formula & case & functional & remark & maximum restoring force on InF [eV/Å] & InF height relative to its initial position at maximum force [angstrom] & angle between the InF velocity and the surface normal at the moment of escape [degrees] & E$_{∥}$ of InF as it clears the surface [eV] & internal kinetic energy of InF at the moment of escape [eV] & kinetic energy E$_{k}$ of the slab as the InF comes free of the surface [eV] \\
\hline
initially bare amorphous InGaZnO4, then modified (O replaced by 2 F: 0.9 per nm²) & recoil ejection of InF from the surface, kick along the outward normal to the group InF as a whole with ligands that it shared with its neighbours, which has 3 In-O and 1 F-Ga bonds to the surface and whose In lies 1.10 Å below the highest atom, 1.16 nm² cell at 0 K, one trajectory after a recoil of 13.1 eV & r2SCAN molecular dynamics & a learned potential made the glass & 4.91 & 1.53 & 48 & 0.77 & 0.08 & 2.80 \\